{"compound": "polar orthorhombic HfO2", "space_group": "Pca21, no. 29", "system": "Hf vacancy (V_Hf), charge -3, spin 1/2, about C1 symmetry, nucleus: Hf with 7 O at 2.03 to 2.26 Å, 3.2 Å from the atom with the most spin", "method": "r2SCAN on HSE06 geometries", "remark": "this charge is never the stable one; the electron may be partly the host's own; the isotropic part lacks core polarization", "isotropic hyperfine coupling constant of ¹⁷⁷Hf [MHz]": -3.32, "¹⁷⁷Hf anisotropic hyperfine parameter b (A∥ = a + 2b) [MHz]": -0.16}